Computed values

DFT-r2SCAN gives Fe7Zn in Im-3m a largest atomic moment of 2.73 μB, a magnetisation of 2.20 T, a size of the spin polarisation at Fermi level of 34 % and a lead of parallel spins over the best other order of 149 meV per magnetic atom.
r²SCAN+U gives NiSi(BO3)2 in R-3 a density of 4.20 g/cm³ and an energy above competing phases of 47 meV/atom.